DFT results

[r2SCAN+rVV10] delafossite PtCoO2(0001)/InSe(0001) (P-6m2) stack: d_min (film–substrate) = 2.39 Å, interfacial dipole = 0.969 eV
[r2SCAN+rVV10 with HSE06 band edges] face-centered cubic Au(100)/cubic KZnF3(100) contact (remark: this method failed a lab check: a barrier's change between two metals on one substrate): barrier height ΦBn = 3.17 eV, barrier height ΦBp = 3.21 eV
[r2SCAN+rVV10] CuAu-I-type MnPt(110)/tetragonal CdZnTe2(100) [zincblende (110)] stack (remark: this method failed a lab check: work of separation): work of interfacial separation = 1.59 J/m2
[a dielectric-dependent hybrid+SOC] β-(Al0.375Ga0.625)2O3–β-(Al0.25Ga0.75)2O3 heterointerface (substrate: β-(Al0.375Ga0.625)2O3(010)): CBO (second layer relative to the first layer) = -0.298 eV, calculated band gap of the first layer = 5.97 eV, calculated band gap of the second layer = 5.62 eV
[r2SCAN+rVV10 with HSE06 band edges] tetragonal CuInSe2(110) with a rhombohedral Ba3Nb2O8(01-12) overlayer: VBO (film relative to the substrate) = -2.92 eV, CBO (film relative to the substrate) = 2.53 eV
[r2SCAN+rVV10] ML TiS3 contacted by TiN(100): work of separation without relaxation = 1.06 J/m2, height of the monolayer above the substrate surface = 2.82 Å, contact work function = 2.89 eV, vacuum level shift on adding the 2D layer = 1.96 eV
[r2SCAN+rVV10] cubic LaTe(100)/orthorhombic BaAu2P4(001) stack: d_min (film–substrate) = 2.81 Å
[r2SCAN with HSE06 band edges] ZnTe(001) with a Ho overlayer (remark: this method failed a lab check: a barrier's change between two contacts on one III–V crystal; this method failed a lab check: a barrier's change between two nitrides or other such compounds on Si or Ge; 4f levels left out): barrier height ΦBn = 0.624 eV, barrier height ΦBp = 1.34 eV